Calculated properties

compound & symmetry & theory & bulk modulus [GPa] \\
\hline
monoclinic Ag$_3$SbS$_2$Te$_2$ & C2 & PET-OMAD-S (machine-learned potential) & 46 \\
monoclinic ordered Ga$_{0.2}$Sc$_{0.4}$In$_{0.4}$N & C2/m & PET-OMAD-S (machine-learned potential) & 187 \\
orthorhombic Pt$_2$CuRu$_3$Zr$_3$Sc$_3$ & Imm2 & DFT (PBEsol) & 164 \\
trigonal TeAsF & P3m1 & DFT-LDA & 49 \\